DFT results

Crystal, Symmetry, Case, Method, Remark, Result
isolated neutral Li–Cs diatomic system, -, "collision treated classically, repulsive wall only, lowest state found, as a function of relative translational energy", scalar-relativistic LDA, not checked against measurements, momentum transfer cross-section σmt at a collision energy of 100 eV 2.53 Å²; momentum transfer cross-section σmt at a collision energy of 300 eV 1.27 Å²; momentum transfer cross-section σmt at a collision energy of 1000 eV 0.526 Å²; momentum transfer cross-section σmt at a collision energy of 3000 eV 0.208 Å²
clean Cu(111), -, "reaction Ru(tmm)(CO)3 → Ru(CO)3* + tmm* (Ru(tmm)(CO)3 = tricarbonyl(trimethylenemethane)ruthenium) at a full inhibitor layer of aniline (bound by aniline → C6H6N* + ½ H2; 5.4 per nm²), less one molecule per cell,, lateral cell area: 1.48 nm²", r²SCAN+rVV10, -, Bader charge on the reacting Cu atom in the transition state 0.06 e; Bader charge on the reacting Ru atom in the transition state 0.73 e
gas-phase reaction Ge(NCO)4 → Ge(NCO)3 + NCO, -, -, a collision-limit estimate on ωB97M-V//PBE0-D3(BJ), not checked against measurements, "log10 k∞ (s⁻¹), upper bound, 200 °C -24.3; log10 k∞ (s⁻¹), upper bound, 300 °C -16.6; log10 k∞ (s⁻¹), upper bound, 400 °C -11.2"
α-quartz SiO₂, -, "Cd on the Si site, global-minimum configuration found for each charge state", HSEsol, a doubtful state; depends on the cell's size; not checked against measurements, "relaxation volume in charge state 0 -4.4 Å^3; slope of the defect formation energy versus biaxial strain in the (001) plane (tensile positive) for charge state 0 63 meV/%; lowest slope of formation energy vs. tensile strain among defect orientations, uniaxial stress along [100], charge 0 -80 meV/%; maximum ∂E_form/∂ε over orientations, uniaxial tension along [100] with lateral relaxation, charge state 0 174 meV/%"
amorphous In-Zn-O with In:Zn = 1:1, -, "O atom (neighbours In at 1.97 Å (which has 5 O), In at 2.08 Å (6 O), In at 2.12 Å (6 O); 3.8 Å from the defect) at an O vacancy (charge +2; the missing O was bonded to 3 In and 1 Zn; nearest metals In at 2.1 Å, Zn at 2.5 Å, In at 2.6 Å, In at 2.6 Å and In at 3.5 Å)", LAK on r²SCAN geometries, such values missed their lab check; a learned potential made the glass; includes a lasting rearrangement of the glass, C_Q (e²qQ/h) of ¹⁷O 6.02 MHz; asymmetry ηQ of the quadrupole coupling tensor 0.41
amorphous Al₂O₃ surface bearing 7.2 OH groups per nm², -, "MoO2Cl2 adsorbed on a full inhibitor layer of hexanethiol (bound by HexSH + OH* → C6H13S* + H2O; 4.5 per nm²), less one molecule per cell,, lateral cell area: 1.11 nm²", transition-state theory on r²SCAN+rVV10, not checked against measurements; one patch of a glass that a learned potential made; the slab has a lower form; with estimated vibrations, log10 of the molecular desorption rate constant in s⁻¹ at 250 °C 12.5
Ti, "P6₃/mmc, No. 194", "interstitial H diffusion, without tunneling correction, along the fastest diffusion direction, weak anisotropy, p(H₂) = 1 bar, dilute-solution approximation, compound formation ignored", r²SCAN + harmonic transition-state theory, "this method missed its lab check on activation energies; beyond the dilute limit, so only a formal value", "log10 P (permeability in atoms/m/s, T = 100 °C) 18.6; log10 P (permeability in atoms/m/s, T = 400 °C) 18.9; log10 P (permeability in atoms/m/s, T = 800 °C) 19.1"
gaseous ZrCl(OMe)2⁺, -, "singlet, cation of: chlorodimethoxozirconium", ωB97X-D3(BJ), -, Zr–Cl interatomic distance 2.303 angstrom; r(Zr-O) (center to ligand) 1.849 angstrom; Cl-Zr-O bond angle 111 deg; bond angle ∠(O–Zr–O) 111 deg